baddeleyite-type HfO2, F-H pair (F_i–H_i); DFT-HSE06 (remark: F_i–H_i can rearrange into a lower defect; the host may rearrange around F_i(0); F_i can rearrange into a lower defect); E_bind (positive = bound) for F_i^0 + H_i^+ -> (F_i-H_i)^+: 0.37 eV
β-Ga2O3 [C2/m, No. 12], Si-Zr pair (Si_Ga–Zr_Ga); DFT-HSE06; E_bind (positive = bound) for Si_Ga^+ + Zr_Ga^+ -> (Si_Ga-Zr_Ga)^2+: -0.22 eV
β-Si3N4, C-C pair (C_N–C_N); DFT-HSE06; E_bind (positive = bound) for Fermi level at the valence band maximum: -0.09 eV; E_bind (positive = bound) for Fermi level in the middle of the gap: 0.50 eV; E_bind (positive = bound) for Fermi level at the conduction band minimum: -0.52 eV; E_bind (positive = bound) for neutral pair from neutral constituents: 2.16 eV
rutile SnO2 [P42/mnm], N on O's site next to a vacancy of O; DFT-HSE06 (remark: N_O–v_O(+6) may not be converged; the host may rearrange around N_O–v_O(+6); N_O(+4) may not be converged; the host may rearrange around N_O(+4)); E_bind (positive = bound) for N_O^4+ + V_O^2+ -> (N_O-V_O)^6+: -1.95 eV